Calculated properties

compound, symmetry, system, method, remark, result
RuO4 adsorbed on the hydroxylated bixbyite In2O3 (111) surface (3.4 bridging OH nm⁻²), -, 0.56 intact molecules per nm², rev-vdW-DF2//r2SCAN+rVV10, not checked against measurements, adsorption energy E_ads (negative = exothermic) -0.74 eV
gaseous InCl2(SMe), -, name: dichloro(methanethiolato)indium, binary-encounter-Bethe (BEB) theory on G0W0 levels//ωB97X-D3(BJ), not checked against measurements, "kiz (Maxwellian, Te = 2 eV) 4.4e-16 m³/s; kiz (Maxwellian, Te = 3 eV) 3.8e-15 m³/s; kiz (Maxwellian, Te = 5 eV) 2.5e-14 m³/s; kiz (Maxwellian, Te = 10 eV) 1.3e-13 m³/s"
Pca21-phase Hf0.5Zr0.5O2 with silicon on 6.25% of its cation sites and charge-uncompensated vacancies on 1.56% of its O sites, -, "zero stress, single Hf15Zr15Si2O63 SQS, homogeneous polarization switching via the tetragonal phase", PBEsol, not checked against measurements; the tetragonal structure is distorted, "polarisation switching barrier 53.1 meV per formula unit; ΔE between final and initial polarization states, E_final − E_initial, with dopants kept on their original sites 36.3 meV per formula unit; half of the polarisation reversal 2P_s along the c-axis 45.0 μC/cm2"
4H-SiC, -, "B substituting for C neighboring vanadium substituting for Si, charge-state-specific ground-state geometry", DD-r2SCAN, the pair may not be bound; not checked against measurements, (-/2-) thermodynamic transition level above the valence band edge 2.99 eV; pressure coefficient of ε(-1/-2) − EV 17 meV/GPa; pressure derivative of the (-1/-2) level depth below the conduction-band minimum -14 meV/GPa
"rearranged form of α-cristobalite SiO2(101) with NH2, after adsorbing 4.9 HF per nm²", -, "removal of one surface atom as H2O(g), 1.63 nm² cell", r2SCAN+rVV10, "not checked against measurements; an upper bound; the surface is metastable, as it has a lower form", "removal energy at the easiest site found, with any ligands taken from the surface 4.17 eV"
periodic bulk crystal of Cu2O, Pn-3m, etch reaction 1/2 Cu2O(s) + CF3COOH(g) → Cu(CF3COO)(g) + 0.5 H2O(g), RPBE//r2SCAN+rVV10, only r2SCAN+rVV10 has a lab check's verdict, ΔE_overall per atom removed 1.61 eV
CH3CH2I on Cl/Ir(111) at an Cl precoverage of 7.8 atoms/nm², -, simulation cell of 1.03 nm² in the surface plane, rev-vdW-DF2, this method missed its lab check on clean surfaces; the search may have missed a lower arrangement of the layer, E_ads (negative if bound) -0.46 eV; coverage-induced change in adsorption energy from the clean surface (positive if weaker) 0.71 eV
pristine Mo(110) slab, -, "band of the B-Cl stretch of Cl bonded to B and two Mo (mixed with the Mo-B stretch of B bonded to two Cl and three Mo; B-Cl stretch of Cl bonded to B and Mo; one mode per cell) at the reacting site after the step BCl3 → BCl2* + Cl*, lateral cell size 1.1 nm²", PBEsol, not checked against measurements; the product may have lower forms, per-cell infrared absorption intensity for light polarized normal to the surface 0.9 km/mol
one F atom replacing one O atom in amorphous In-Ga-Zn oxide (In:Ga:Zn atomic ratio 1:3:6), -, "oxygen position formerly bound to one gallium (1.93 Å) and three zinc atoms (1.96, 1.99, 2.05 Å)", HSE06, a learned potential made the glass; not checked against measurements; one site in one model; includes a lasting rearrangement of the glass, "Fermi level, counted upwards from the conduction band minimum, at which the ion takes two electrons and parts into a neutral O vacancy and a distant ion (charge +1) 0.66 eV"
"initially bare wurtzite ZnO(10-10), after replacing 1.5 O per nm² by 2 Br each", -, "reaction O(surface) + Br2(g) → 2 Br(surface) + 1/2 O2(g), 1.34 nm² cell", rev-vdW-DF2//r2SCAN+rVV10, "not checked against measurements; a rebuilt layer, which a real surface needn't reach", average reaction energy from zero to this coverage -1.09 eV
MgZn7Se8, F-43m, "Hf on Zn's site, an ordered alloy, on the 4b site with 4 Se neighbours at a mean 2.47 Å", DD-RSH-CAM, a lower state may be missing, no-phonon line energy for hole trapping by the defect in charge state +1 2.03 eV; Franck-Condon shift dFC for capture of a hole by a center of charge +1 0.31 eV; avg. phonon energy (h⁺ capture at q = +1) 26 meV; lower bound to the Huang-Rhys S factor for hole capture at a centre in charge state +1 11.8; classical barrier for nonradiative hole capture in charge state +1 2.42 eV; luminescence peak if a centre of charge +1 captures a hole radiatively 1.72 eV
vanadium-doped SiGe (F-43m) with a dopant concentration of 7.3×10²⁰ atoms/cm³ (3.12% of the germanium replaced), -, "non-SOC calculation, ordered alloy host at its undoped r2SCAN lattice constants, periodic neutral impurity array", r2SCAN, not checked against measurements, V contribution to the conduction band minimum 13 %; energy of the minority-spin conduction band edge relative to the majority-spin edge -0.086 eV
O-site F in amorphous Ga-Zn mixed oxide ([Ga]:[Zn] = 2:1), -, "O site originally coordinated by three Ga atoms at 1.87, 1.90 and 1.94 Å", HISS, a learned potential made the glass; not checked against measurements; one site in one model, "Fermi level, counted upwards from the conduction band minimum, at which the ion takes two electrons and parts into a neutral O vacancy and a distant ion (charge +1) -0.27 eV"
product complex of the gas-phase ligand exchange Pt(MeCp)(CH3)3 + TiCl4 → Pt(MeCp)(CH3)2Cl + Ti(CH3)Cl3, -, S = 0, r2SCAN-D4//ωB97X-D3(BJ), not checked against measurements, enthalpy change from the free reactants at 298 K 48.5 kJ mol⁻¹
cubic Y2O3, Ia-3, "Sc on Y's site, charge +1, spin 1/2, on the Y site with 6 O at a mean 2.28 Å, about C1 symmetry, nucleus: O with 1 Sc at 2.29 Å and 3 Y at 2.34 to 2.64 Å, with the most spin", r2SCAN on HSE06 geometries, -, quadrupolar coupling constant χ of oxygen-17 -11.6 MHz; Voronoi spin population of the atom 0.634 electrons
"adsorbed Pt monomer on compressively strained W(110) (1.5%, biaxial)", -, -, RPBE, the same calculation in r2SCAN+rVV10 missed its lab check on metal adatoms, energy change on adsorbing an isolated atom on the surface (negative if bound) -5.913 eV
Al2Sc, Fd-3m, "free-standing 1.83 nm thick (100) film, 19 atomic layers, both faces Al-terminated, 300 K, current along the more conductive in-plane <110> axis", RPBE on rescaled r2SCAN geometries, not checked against measurements, ballistic conductance per unit width at E − EF = -0.2 eV 9.46 G₀/nm; ballistic conductance per unit width at E − EF = -0.1 eV 9.20 G₀/nm; ballistic conductance per unit width at E − EF = +0.1 eV 8.07 G₀/nm; ballistic conductance per unit width at E − EF = +0.2 eV 7.90 G₀/nm
aqueous cleavage of the Si-O bond of Si-OH at a bridgehead of the cage Si(OSiH2O)3SiH (a cluster model of SiO2) by acid hydrolysis with H3O⁺, -, "microsolvated by 3 extra waters, 1 mol/L etchant, associative route", ωB97M-V/C-PCM//B3LYP-D4, "this method missed its lab check; the change with temperature is unreliable; probably too high, as the hydronium must stay beside the bond", decadic logarithm of the Eyring–Polanyi rate per bond in s⁻¹ at 80 °C with etchant at 1 mol dm⁻³ -1.8; decadic logarithm of the Eyring–Polanyi rate per bond in s⁻¹ at 160 °C with etchant at 1 mol dm⁻³ -1.0
"Si(100)-(2×1), with one NH2 and one H on each dimer, and every NH2 on the same side of the row", -, "band of the symmetric C-H stretch of CH3 bonded to N (3 modes per cell) at the reacting site after the step N-H* + Hf(NEtMe)4 → N-Hf(NEtMe)3* + HNEtMe, 1.2 nm² cell", PBEsol, the product may have lower forms, harmonic band position averaged over modes with intensities as weights 2851 cm⁻¹
N replacing O near the interface of an amorphous HfO2 layer on amorphous InGaZn4O7, -, "z = 4.0 Å into a-InGaZn4O7 (z = 0 at interface 2), bonding neighbors: 1 Ga, 2 Zn", HSE06, one site in one model; the glass itself may hold the carrier; includes a wider rearrangement of the stack; not converged with the cell's size; an unsure charge correction; this method missed its lab check, "Et − Ev (+5/+2), a-InGaZn4O7 1.74 eV; E_CBM(a-InGaZn4O7) − ε(+5/+2) 0.73 eV; Et − Ev (+5/+2), a-HfO2 1.77 eV; E_CBM(a-HfO2) − ε(+5/+2) 3.78 eV"
Hf adatom on Ru(10-10), -, -, transition-state theory on RPBE with PBEsol's prefactor, the same calculation in r2SCAN+rVV10 missed its lab check on barriers; the program warned about an electronic state; the slab's magnetism may be an artefact, "surface-diffusion hop rate per path, second-lowest-barrier direction, 25 °C 3.4e-08 s⁻¹; surface-diffusion hop rate per path, second-lowest-barrier direction, 100 °C 0.00029 s⁻¹; surface-diffusion hop rate per path, second-lowest-barrier direction, 250 °C 8.5 s⁻¹; surface-diffusion hop rate per path, second-lowest-barrier direction, 400 °C 2500 s⁻¹"
F diffusion into the Ni/Si-terminated NiSi(111) surface, -, "cell axes with b < a < c, weakest-bound atom of 5.2 F/nm² adsorbed (4 per cell), the other adatoms kept on the surface, from the most stable surface site into the most stable site within the top 2.15 Å", r2SCAN+rVV10 + harmonic transition-state theory on rescaled rev-vdW-DF2 geometries and vibrations, "not checked against measurements; a whole plane shifted sideways, so it may depend on the slab's size; the saddle leads to a state with another adatom moved", base-10 logarithm of the rate constant in s⁻¹ at 200 °C -35.3; base-10 logarithm of the rate constant in s⁻¹ at 300 °C -27.0; base-10 logarithm of the rate constant in s⁻¹ at 400 °C -21.2
the gas-phase reaction HfCp2Cl2 + Si(NH2)4 → Hf(NH2)CpCl2 + Si(NH2)3(cyclo[CHCHCHCHCH]), -, second reactant: a molecular model of an amino group; surface modeled: silicon nitride, ωB97X-D3(BJ), -, "Hf–C bond distance (reacting bond, first reactant) 2.48 Å; Mayer bond order of the first reactant's reacting hafnium–carbon bond 1.80; q(Hf) (Hirshfeld, reactant 1) 0.51 e; length of the reacting Si–N bond in the second reactant 1.72 Å; Mayer bond order of the second reactant's reacting silicon–nitrogen bond 1.18; Si Hirshfeld charge (reactant 2) 0.46 e"
Si–O bond cleavage in Si(OH)3-OSi(OSiH3)3 (a cluster model of SiO2) by HF together with H3O⁺ in aqueous solution, -, "3 additional explicit water molecules, 1 M preassociated etchant, associative pathway", ωB97M-V/C-PCM//B3LYP-D4, this method missed its lab check, "Δ‡G at 25 °C (greatest increase from the reactants or any preceding local minimum) 70.2 kJ mol⁻¹; log10 k (Eyring, per bond, k in s⁻¹, 25 °C, 1 M preassociated etchant) 0.5"
clean aluminum (111) surface, -, "reaction Cl* + SiH3* → SiH3Cl (ligand's removal by a reducing agent's fragment; following SiH3Cl → SiH3* + Cl*; the grafted Si is bonded to one Al of the surface), 1.10 nm² slab cell", rev-vdW-DF2//r2SCAN+rVV10, not checked against measurements, "overall reaction energy, products separated 0.75 eV"
amorphous Si3N4 with 4.3 NH2 and 4.3 NH per nm², -, "reaction NH2* + H2O2 → OOH* + NH3 (surface group's replacement), periodic cell with a 1.16 nm² cross section", transition-state theory on HSE06-D3(BJ)//r2SCAN+rVV10, not checked against measurements; its edge-sharing tetrahedra may be unusually reactive; one patch of a glass that a learned potential made, log10 of the reaction rate per free site (s⁻¹) from the gas phase at 1 Torr and 200 °C -3.5; log10 of the reaction rate per free site (s⁻¹) from the gas phase at 1 Torr and 300 °C -2.8; log10 of the reaction rate per free site (s⁻¹) from the gas phase at 1 Torr and 400 °C -2.4; log_10 k(100 °C) for barrier crossing by the adsorbed reactant (k in s⁻¹) -5.1; log_10 k(200 °C) for barrier crossing by the adsorbed reactant (k in s⁻¹) -1.5; log_10 k(300 °C) for barrier crossing by the adsorbed reactant (k in s⁻¹) 0.8
gas-phase protolytic ligand exchange between MoBr4 and CH3CH(CH3)OH forming Mo(CH3CH(CH3)O)Br3 and HBr, -, -, PW6B95-D3(BJ)//ωB97X-D3(BJ), the same calculation in ωB97M-V missed its lab check on transition metals' reaction enthalpies, ΔH_rxn at 298 K 13.7 kJ mol⁻¹
Ga on Mo's site in free-standing monolayer 2H-MoTe2, -, -, dielectric-dependent range-separated hybrid r2SCAN, such values missed their lab check, (-/2-) thermodynamic transition level above the valence band edge 1.65 eV; (-/2-) thermodynamic transition level below the conduction band edge 0.26 eV; vacuum-referenced (-1/-2) charge transition level -3.75 eV
amorphous phase of In-Ga-Zn-O with 1:2:1 cation stoichiometry, -, "Ga atom (bonded to 5 O; to 4 O without the defect; 3.34 Å from the defect) at an O vacancy with one H 3.3 Å away (charge -1; as H on metal; the missing O was bonded to 2 Ga and 1 Zn; the metals nearest to the vacant site are In at 1.5 Å, Ga at 1.8 Å, Zn at 2.1 Å, In at 3.2 Å and Ga at 3.3 Å)", LAK on r2SCAN geometries, "such values missed their lab check; a learned potential made the glass; metals trap two of the electrons, and in HSE06 such forms are almost never as stable as charge +1", ⁷¹Ga quadrupole coupling C_Q (eQV_zz/h) 12.1 MHz
gaseous Fe(CO)3(OH2), -, name: aquatricarbonyliron, G0W0@ωB97X-D3(BJ)//ωB97X-D3(BJ), not checked against measurements, "BE of occupied level 1 (levels counted from the highest, degeneracies grouped) 6.9 eV; BE of occupied level 2 (levels counted from the highest, degeneracies grouped) 7.1 eV; BE of occupied level 3 (levels counted from the highest, degeneracies grouped) 7.6 eV; BE of occupied level 4 (levels counted from the highest, degeneracies grouped) 8.2 eV; BE of occupied level 5 (levels counted from the highest, degeneracies grouped) 8.5 eV; BE of occupied level 6 (levels counted from the highest, degeneracies grouped) 13.8 eV"
wurtzite AlN, -, "As substituting for N, total magnetic moment 1 μB for q = +1 and 0 μB for q = 0", r2SCAN, "from an extrapolated curve; such barriers missed their lab check, and real ones can be far lower", classical hole capture barrier at charge 0 from the configuration coordinate diagram 0.01 eV
CuBr(110) facet, -, "reaction Cu(NH3)* + NH3(g) → Cu(NH3)2* at a top Cu atom (originally bonded to 3 Br), lateral cell area of 1.78 nm²", ωB97M-V//r2SCAN+rVV10, "not checked against measurements; a state is an ion pair, not a neutral adsorbed molecule; the whole slab distorted, so it may not be the real surface", reaction energy of ligand uptake -0.53 eV